1. Ti2TaW3 in P3m1: DFT-LDA density of states within about 0.2 eV of the Fermi level 1.101 states/eV per atom
2. AgSn in Amm2: DFT (r2SCAN) density of states within about 0.2 eV of the Fermi level 0.308 states/eV per atom
3. Au<sub>2</sub>CuPt in Cmmm: DFT-LDA density of states within about 0.2 eV of the Fermi level 0.335 states/eV per atom, mean Fermi velocity 7.825 10⁵ m/s
4. LaRuNAs in P4/nmm: DFT-LDA density of states within about 0.2 eV of the Fermi level 0.416 states/eV per atom
5. Ti2ZrVGe2 in P-4m2: DFT-LDA density of states within about 0.2 eV of the Fermi level 0.860 states/eV per atom
6. N<sub>4</sub>Ta<sub>3</sub>V<sub>3</sub> in P4mm: WC density of states within about 0.2 eV of the Fermi level 0.470 states/eV per atom
7. ordered Ta<sub>0.5</sub>Nb<sub>0.5</sub>Mo in Pm: DFT (r2SCAN) density of states within about 0.2 eV of the Fermi level 0.661 states/eV per atom, mean Fermi velocity 6.043 10⁵ m/s, Drude plasma energy (mean over directions) 7.454 eV, resistivity times mean free path, ρλ (mean over directions) 7.055 10⁻¹⁶ Ω m²
8. Co<sub>2</sub>N in Pnnm, +5.4% shear, axes [010] and [100]: HISS (remark: doubtful: it relaxed to a cell whose proportions differ from the given one's by over 8%) density of states within about 0.2 eV of the Fermi level 0.358 states/eV per atom, energy relative to the unstrained cell 12.63 meV/atom, shear stress 8.585 GPa
9. RhTi<sub>4</sub>Zr in P4/mmm, at the lattice parameters of Hf<sub>4</sub>ZrRh: PBEsol+SOC density of states within about 0.2 eV of the Fermi level 1.315 states/eV per atom
10. AgC<sub>2</sub>GaV<sub>4</sub> in P-6m2: r²SCAN+SOC density of states within about 0.2 eV of the Fermi level 0.526 states/eV per atom
11. NiS<sub>2</sub> in P-3m1: HSE06+D3(BJ) density of states within about 0.2 eV of the Fermi level 0.303 states/eV per atom, mean Fermi velocity 4.534 10⁵ m/s
12. Cu<sub>4</sub>Mo in I4/m, at the lattice parameters of MoNi<sub>4</sub>: r²SCAN+rVV10 density of states within about 0.2 eV of the Fermi level 0.848 states/eV per atom
13. Al<sub>2</sub>In<sub>2</sub>N<sub>3</sub>Sb in Pm, +3% biaxial strain in (100), no Poisson relaxation: DFT (PBEsol) density of states within about 0.2 eV of the Fermi level 0.195 states/eV per atom, energy relative to the unstrained cell 20.76 meV/atom, mean in-plane stress, positive in tension 6.189 GPa
14. Ba<sub>2</sub>CuF<sub>2</sub>O<sub>2</sub> in I4/mmm, +5.4% shear, axes [110] and [001]: optB88-vdW density of states within about 0.2 eV of the Fermi level 0.107 states/eV per atom
15. N<sub>2</sub>NbTi in I4<sub>1</sub>/amd: DFT (r2SCAN) density of states within about 0.2 eV of the Fermi level 0.443 states/eV per atom
16. AgAu<sub>2</sub>Pd<sub>2</sub>Sn in P-4m2, at the lattice parameters of Au<sub>2</sub>AgIn<sub>2</sub>Sn: DFT-LDA density of states within about 0.2 eV of the Fermi level 0.484 states/eV per atom